Q: What does DFT-r2SCAN give for amorphous W–Ta–B (50 at.% W, 10 at.% Ta and 40 at.% B) (remark: a learned potential made the glass)?
A: The mass density is 15.40 g cm⁻³, the ⟨CN⟩ is 11.3, the mean bond length is 2.596 Å and the energy of formation is -0.0467 eV/atom.